DFT results

O interstitial near the amorphous Al$_{2}$O$_{3}$/amorphous InGaZnO$_{4}$ interface, depth of 0.5 Å in amorphous InGaZnO$_{4}$ from interface 1, 1 O neighbor(s) in charge state +2, 2 Ga and 1 Zn neighbor(s) in charge state -2 / hybrid DFT (HSE06) (remark: one site in one model; includes a wider rearrangement of the stack; the defect moves or rebonds away from this site; not converged with the cell's size; this method missed its lab check) / (0/-2) charge transition level above the a-InGaZnO$_{4}$ VBM 1.50 eV / separation between the amorphous InGaZnO$_{4}$ conduction-band edge and the 0/-2 trap level, E$_{C}$ − E$_{t}$ 1.12 eV / (0/-2) charge transition level above the a-Al$_{2}$O$_{3}$ VBM 1.11 eV / separation between the amorphous Al$_{2}$O$_{3}$ conduction-band edge and the 0/-2 trap level, E$_{C}$ − E$_{t}$ 4.33 eV